First-principles data

amorphous GaZnO_x (Ga/Zn = 2/1), Ga atom (bonded to 4 O; 3.73 Å from the defect) at an O vacancy (charge 0; the missing O was bonded to 2 Ga and 1 Zn; nearest metals Ga at 1.4 Å, Ga at 1.6 Å, Zn at 2.4 Å, Ga at 3.1 Å and Ga at 3.3 Å) by LAK on r2SCAN geometries (remark: such values missed their lab check; a learned potential made the glass) => C_Q(⁷¹Ga) 22.0 MHz
amorphous InGaZnO_x (In/Ga/Zn molar ratio 2/3/1), Ga atom (bonded to 5 O; 3.47 Å from the defect) at interstitial H (charge +1; as a hydroxyl; nearest metals Ga at 2.6 Å, Ga at 2.6 Å, In at 2.7 Å, Zn at 2.8 Å and Ga at 2.8 Å) by r2SCAN (remark: such values missed their lab check; a learned potential made the glass; includes a lasting rearrangement of the glass) => C_Q(⁷¹Ga) -14.8 MHz, EFG asymmetry parameter η 0.79
amorphous GaZnO_x (Ga/Zn = 1/1), Ga atom (bonded to 4 O; 3.52 Å from the defect) at an O vacancy holding two H (charge 0; as two H on metals; the missing O was bonded to 2 Ga and 1 Zn; nearest metals Ga at 1.8 Å, Zn at 2.0 Å, Zn at 3.0 Å, Zn at 3.1 Å and Ga at 3.2 Å) by r2SCAN (remark: such values missed their lab check; a learned potential made the glass; includes a lasting rearrangement of the glass; the sign means little, as η is near 1) => C_Q(⁷¹Ga) 11.9 MHz, EFG asymmetry parameter η 0.95
amorphous InGaO_x (In/Ga = 1/5), Ga atom (bonded to 4 O; 3.42 Å from the defect) at an O vacancy holding one H (charge +1; as H on metal; the missing O was bonded to 3 Ga; nearest metals Ga at 1.9 Å, Ga at 2.2 Å, Ga at 2.5 Å, Ga at 3.4 Å and Ga at 3.4 Å) by HSE06 on r2SCAN geometries (remark: such values missed their lab check; a learned potential made the glass; includes a lasting rearrangement of the glass) => C_Q(⁷¹Ga) 23.4 MHz
amorphous In-Ga oxide (In:Ga = 1:2), Ga atom (bonded to 4 O at 1.81 to 1.87 Å), defect-free, quenched sample 6 by r2SCAN with semicore states (remark: such values missed their lab check; a learned potential made the glass) => C_Q(⁷¹Ga) 18.7 MHz
amorphous GaZnO_x (Ga/Zn = 5/1), Ga atom (bonded to 5 O; 2.73 Å from the defect) at interstitial H (charge -1; as H on metal; nearest metals Ga at 1.6 Å, Ga at 2.7 Å, Ga at 3.2 Å, Ga at 3.2 Å and Zn at 3.4 Å) by LAK on r2SCAN geometries (remark: such values missed their lab check; a learned potential made the glass; usually not the lowest form at this charge; includes a lasting rearrangement of the glass) => C_Q(⁷¹Ga) -24.2 MHz
amorphous Ga2O3, Ga atom (bonded to 4 O and 1 H; to 6 O without the defect; 1.90 Å from the defect) at an O vacancy with one H 2.4 Å away (charge -1; as H on metal; the missing O was bonded to 4 Ga; the metals nearest to the vacant site are Ga at 1.2 Å, Ga at 1.5 Å, Ga at 3.2 Å, Ga at 3.4 Å and Ga at 3.4 Å) by LAK on r2SCAN geometries (remark: such values missed their lab check; a learned potential made the glass; metals trap two of the electrons; the sign means little, as η is near 1) => C_Q(⁷¹Ga) -19.0 MHz
amorphous InGaZnO_x (In/Ga/Zn molar ratio 1/4/1), Ga atom (bonded to 5 O; 3.93 Å from the defect) at an O vacancy holding one H (charge -1; as H on metal; the missing O was bonded to 1 In, 2 Ga and 1 Zn; nearest metals Zn at 2.1 Å, In at 2.2 Å, Ga at 2.2 Å, Ga at 2.8 Å and Zn at 3.1 Å) by r2SCAN (remark: such values missed their lab check; a learned potential made the glass; it may ionize in a larger cell; metals trap two of the electrons, and in HSE06 such forms are almost never as stable as charge +1) => C_Q(⁷¹Ga) -14.0 MHz, EFG asymmetry parameter η 0.79